First-principles data

GaInV$_{10}$ [C2/m], +2% biaxial strain in (100), no Poisson relaxation by DFT (r2SCAN) => lowest q = 0 optical phonon frequency ν$_{opt}$ (minus sign if imaginary) 69.82 cm⁻¹